First-principles data

Compound; Symmetry; Functional; Remark; Energy of mixing from Cd4Se3S and Cd4Te3S in the P-43m structure [meV/atom]
Cd4TeSe2S; No. 111; HSE06; doubtful: it includes the strain energy of another functional's geometry; 8.660